Computed values

compound, space group, case, theory, remark, result
Zn2Cu4Y, I4/mmm, -, GGA-PBEsol, -, D(E) averaged from about 0.2 eV below to about 0.2 eV above E_F 0.467 states/eV per atom; modulus of rigidity (Hill average) 42.09 GPa; Young's modulus (Voigt–Reuss–Hill average) 112.8 GPa; elastic tensor component C11 174.5 GPa; elastic tensor component C12 108.2 GPa; elastic tensor component C13 68.40 GPa
CoRh2Ru (110), P4/mmm, film thickness 7.5 Å, MACE-MPA-0 (machine-learned potential), -, specific surface energy 2.35 J/m2
Sn2VBaF8, P-1, -, SevenNet-l3i5 (machine-learned potential), without LO-TO splitting, highest phonon wavenumber at q = 0 (without LO–TO splitting) 394 1/cm
Mo6Ta (100), I4/mmm, film thickness 7.9 Å, GGA-PBEsol, -, specific surface energy 3.70 J/m2
Pd5Sc4Ca (110), P4/mmm, film thickness 9.4 Å, PET-MAD-S 1.6 (machine-learned potential), -, specific surface energy 1.17 J/m2
CaIrO3, P6322, "Pt substituting for Ir, 1 in 6", r²SCAN, -, D(E) averaged from about 0.4 eV below to about 0.4 eV above E_F 0.322 states/eV per atom
Sr3Cu4Al2, C2/m, -, MS-B86bl, -, D(E) averaged from about 0.4 eV below to about 0.4 eV above E_F 0.498 states/eV per atom
Nb3C2, R-3c, "(0001) surface, 15.0 Å film", r²SCAN, -, mean distance to the closest neighbouring atom 2.133 Å; extent of the slab's atomic coordinates along the surface normal 14.18 Å; minimum distance between any two atoms 2.031 Å
Pd3Pt3Rh, R-3, -, GGA-PBEsol, -, lowest optical phonon frequency at Γ (imaginary shown as negative) 101.1 1/cm
TaHfGe (001), P4/nmm, film thickness 14.8 Å, MGGAC, -, E_vac − E_F 2.85 eV
RuSeTe, P21/c, "P-on-Te substitution (PTe), sublattice concentration 1/8", HSE, -, calculated largest gap near E_F 1.133 eV; calculated ε(lowest unoccupied) − ε(highest occupied) 0.000 eV
Al2PAs, P-6m2, -, r²SCAN, -, calculated bandgap 0.00 eV